DFT results

[RPBE at r2SCAN's lattice] AlN, Si–Sc complex (Si_Al–Sc_Al), charge state +1, C1 symmetry: average distance between the defect Si atom and 4 neighboring N atoms = 1.774 Å